low-density a-InGaZnO4 (ρ = 5.24 g/cm³), In atom (neighbours O at 2.05, 2.07 and 2.14 Å; nearest metal Zn at 3.25 Å; 3.18 Å from the defect) with the most spin in its sphere at an O vacancy holding one H (charge 0; as H on metal; the missing O was bonded to 2 Ga and 2 Zn; nearest metals Ga at 1.7 Å, Zn at 2.5 Å, Ga at 2.9 Å, In at 3.3 Å and Zn at 3.5 Å) by LAK on r2SCAN geometries (remark: a learned potential made the glass; this form is never the stable one in HSE06) => net s spin on the atom (in its PAW sphere) 0.188 electrons, net p spin on the atom (in its PAW sphere) 0.107 electrons, net d spin on the atom (in its PAW sphere) -0.007 electrons
amorphous GaZnO_x (Ga/Zn = 1/2), Zn atom (neighbours O at 1.87, 1.96, 2.02 and 2.05 Å; nearest metal Zn at 2.76 Å; 4.53 Å from the defect) at an O vacancy (charge +1; the missing O was bonded to 1 Ga and 3 Zn; nearest metals Zn at 1.6 Å, Zn at 1.9 Å, Zn at 2.2 Å, Ga at 3.2 Å and Zn at 3.2 Å) by LAK on r2SCAN geometries (remark: a learned potential made the glass; this form is never the stable one in HSE06) => net s spin on the atom (in its PAW sphere) 0.005 electrons, net p spin on the atom (in its PAW sphere) 0.003 electrons, net d spin on the atom (in its PAW sphere) 0.001 electrons
a-InGaZnO (In:Ga:Zn = 1:1:4), O atom (neighbours Zn at 1.93 Å (which has 4 O), Zn at 1.95 Å (4 O), Zn at 1.95 Å (4 O), Zn at 2.31 Å (5 O); 2.36 Å from the defect) with the most spin in its sphere at interstitial H (charge 0; as H on metal; nearest metals Zn at 1.8 Å, Zn at 2.0 Å, In at 2.4 Å, Zn at 2.6 Å and In at 3.0 Å) by DFT (r2SCAN) (remark: a learned potential made the glass; the structure isn't a minimum in HSE06; this form is never the stable one in HSE06) => net s spin on the atom (in its PAW sphere) 0.005 electrons, net p spin on the atom (in its PAW sphere) 0.194 electrons
amorphous In-Ga oxide (In:Ga = 1:2), In atom (neighbours O at 2.06, 2.09, 2.10, 2.14 and 2.22 Å; nearest metal Ga at 3.13 Å; 2.52 Å from the defect) at interstitial H (charge 0; as H on metal; nearest metals Ga at 2.1 Å, Ga at 2.5 Å, In at 2.5 Å, Ga at 2.6 Å and Ga at 3.1 Å) by HSE06 on r2SCAN geometries (remark: a learned potential made the glass; this form is never the stable one in HSE06) => net s spin on the atom (in its PAW sphere) -0.004 electrons, net p spin on the atom (in its PAW sphere) -0.004 electrons, net d spin on the atom (in its PAW sphere) 0.001 electrons